Computed values

At the DFT (PBEsol) level, the (001) surface of ScFe4P2 (P42/mnm) (5.3 Å film) shows a net moment of 1.00 μB/atom.

According to SCAN+rVV10, a sheet of FeTa2S6 (C2/m) (1 layer) has a net moment of 0.26 μB/atom.

At the DFT (r2SCAN) level, a (100) slab of TiV2Mn (Immm) (5.8 Å thick layer) (remark: doubtful) shows a net moment of 0.84 μB/atom.

According to BEEF-vdW, a (10-10) surface slab of Mg6MnGa2 (approximately 14 Å thick, indexed in the ordered unit cell, with Al on the outermost Ga sites) has a net moment of 0.36 μB/atom.

At the r2SCAN+rVV10 level, a (100) slab of BaCoSi (P4/nmm) (5.8 Å thick layer) shows a net moment of 0.00 μB/atom.

According to DFT (PBEsol), a (001) slab of V2WSi6 (C222) (12.7 Å thick layer) has a net moment of 0.10 μB/atom.

At the GAM level, the (010) surface of TbHO2 (P21/m) (3.6 Å film) shows a net moment of 1.50 μB/atom.

At the DFT (PBEsol) level, a (100) slab of Cs4RuO4 (I4/m) (8.5 Å thick layer) (remark: not the ground state) shows a net moment of 0.22 μB/atom.

At the DFT (PBEsol) level, Cs2IrClBr5 (I4mm) shows a net moment of 0.11 μB/atom.

At the hybrid DFT (HSE06) level, a (001) slab of wolframite-type ferrous molybdate (P2/c) (9.8 Å thick layer) shows a net moment of 0.67 μB/atom.

At the hybrid DFT (HSE06) level, a (10-11) slab of Fe2Sb3 (R-3c) (5.2 Å thick layer) shows a net moment of 0.96 μB/atom.

At the DFT (r2SCAN) level, ScInMnSe3 (Cmcm) (remark: not the ground state) shows a net moment of 0.82 μB/atom.

According to HSE12s, a (001) film of RhPtPd4 (about 13 Å thick (on the ordered crystal's own axes), with Ni for the outermost Pd) has a net moment of 0.74 μB/atom.

According to hybrid DFT (HSE06), the (11-20) surface of RbMgCrF6 (P312) (7.8 Å film) has a net moment of 0.33 μB/atom.

At the DFT (PBEsol) level, YMnFeSi2 (I-4m2) shows a net moment of 0.55 μB/atom.

At the DFT (r2SCAN) level, the (001) surface of MoCo2 (Cmcm) (6.1 Å film) shows a net moment of 0.72 μB/atom.

At the MS2 level, V2Ru4GaSi (P42/mmc) shows a net moment of 0.09 μB/atom.

At the DFT (r2SCAN) level, a (10-10) slab of rubidium iron molybdate (P-3) (14.8 Å thick layer) (remark: not the ground state) shows a net moment of 0.42 μB/atom.

At the DFT (PBEsol) level, BaCoTe2O8 (C2/m) shows a net moment of 0.25 μB/atom.

According to DFT (r2SCAN), a (110) surface slab of Cs2TlMnCl6 (film thickness ~8 Å, plane indexed on the ordered lattice) has a net moment of 0.40 μB/atom.

According to PBEsol+U, the (001) surface of VNbO4 (I41/a) (12.6 Å film) (remark: doubtful) has a net moment of 0.20 μB/atom.

According to r2SCAN+rVV10, BaCuCrTeS2 (P21/m) has a net moment of 0.50 μB/atom.

At the hybrid DFT (HSE06) level, a (100) surface slab of LaCoNiAs2 (approximately 8 Å thick) shows a net moment of 0.32 μB/atom.

At the DFT (r2SCAN) level, Sc4V3FeO12 (P-1) shows a net moment of 0.52 μB/atom.

According to r2SCAN+rVV10, YMn3Ga4O12 (Im-3) (remark: not the ground state) has a net moment of 0.60 μB/atom.

At the DFT (PBEsol) level, Co10CuNi (Cm) (remark: doubtful: it relaxed to a cell whose proportions differ from the given one's by over 8%) shows a net moment of 1.34 μB/atom.

At the DFT (PBEsol) level, a (100) slab of Cu2InFeSe4 (I-42m) (11.3 Å thick layer) shows a net moment of 0.36 μB/atom.

According to hybrid DFT (HSE06), a (11-20) slab of Ta2VO6 (P-31m) (10.3 Å thick layer) has a net moment of 0.33 μB/atom.

At the DFT (r2SCAN) level, a (001) slab of EuNiSi2 (Cmcm) (8.0 Å thick layer) (remark: not the ground state) shows a net moment of 1.75 μB/atom.

At the hybrid DFT (HSE06) level, a (100) slab of Pd2Ni (I4/mmm) (5.4 Å thick layer) shows a net moment of 0.55 μB/atom.

According to r2SCAN+rVV10, CrTeBr (P-1) has a net moment of 1.00 μB/atom.

At the DFT (PBEsol) level, a (11-20) slab of KHoS2 (R-3m) (8.0 Å thick layer) (remark: not the ground state) shows a net moment of 1.00 μB/atom.